formula  space group  system  method  remark  result
hessite (Ag$_{2}$Te)  -  (010) surface, 4.4 Å thick film  r2SCAN+D4  -  conduction band minimum below the vacuum level 3.9 eV
VTaO$_{5}$  Pmn2$_{1}$  (100) surface, 5.6 Å thick film  PET-OMAD-S (machine-learned potential)  -  E$_{surf}$ 0.6 J/m2
B$_{2}$SbAs  P$\bar{4}$m2  -  mBJ  -  calculated width of the largest electronic gap close to E$_{F}$ 1.290 eV; calculated ε(lowest unoccupied) − ε(highest occupied) 1.290 eV
TiNbSr$_{2}$O$_{6}$  P4/mmm  neutral O-site vacancy (next to 2 Ti), supercell of 30 atoms  r²SCAN  -  density of states within about 0.4 eV of the Fermi energy 0.303 states/eV per atom
InAlSb2  P-4m2  -  PBE  -  c$_{44}$ 30.71 GPa; Poisson's ratio (Hill) 0.267; longitudinal sound velocity v$_{l}$ (polycrystalline) 3.954 km/s; polycrystalline shear wave velocity 2.228 km/s; θ$_{D}$ from the mean sound velocity 230.4 K
TiMoS2Se2  P3m1  neutral Mo-on-Ti antisite, 24-atom cell, from the pure elements  rVV10  -  E$_{f}$ 1.7 eV
orthorhombic Ca$_{3}$NAs  -  (001) surface, 13.3 Å thick film  PBEsol  -  conduction band minimum below the vacuum level 1.5 eV
Al$_{2}$YSc$_{3}$N$_{6}$  C2  Cd on the Al site (6-fold site), 1/6 substitution  PBE0  -  calculated ε(lowest unoccupied) − ε(highest occupied) 0.000 eV
SnGeO4  Cmmm  (100) surface, 6.5 Å film  HSE06@PBE  -  calculated min. direct gap 2.702 eV
Ti$_{2}$ZrHfSi$_{4}$  P$\bar{1}$  Ge on the Si site (next to 1 Hf, 2 Si, 4 Ti and 2 Zr), 1/16 substitution  PET-OMat-S (machine-learned potential)  -  substitution energy E$_{sub}$ 0.3 eV
YTeCl  P6$_{3}$mc  -  PET-OMat-S (machine-learned potential)  doubtful: it relaxed to a cell whose proportions differ from the given one's by over 8%  cell volume per atom 36 Å^3/atom
α-PtO$_{2}$  P$\bar{3}$m1  nanosheet, thickness 1 layer  PBE+D3(BJ)  -  valence band maximum below the vacuum level 7.0 eV
AlGa$_{2}$N$_{3}$  P3m1  C on the N site (next to 4 Ga), +4.5% (0001) biaxial strain ({111} of the parent cubic lattice), 1 out of 12 replaced  PBE  doubtful: it includes the strain energy of another functional's geometry  substitution energy E$_{sub}$ 3.3 eV
NiFe$_{2}$Bi$_{3}$S$_{8}$  R3m  -  PBE  doubtful  volumetric mass density 5.616 g/cm³; mean NN distance 2.390 Å; cell parameter a 7.532 Å; lattice parameter c 19.02 Å; average bond length from Fe to its 4 closest atoms 2.395 Å; average bond length from Ni to its 4 closest atoms 2.262 Å
Si  Ia$\bar{3}$  (110) surface, 7.0 Å slab, dangling bonds saturated with H  r²SCAN  -  nucleus-to-nucleus film thickness excluding hydrogen atoms 6.786 Å; d$_{min}$ (non-H atoms only) 2.301 Å
NiFeB$_{2}$  Pmn2$_{1}$  (010) surface, 15.3 Å thick film  LDA  doubtful: it includes the strain energy of another functional's geometry  E$_{surf}$ 3.0 J/m2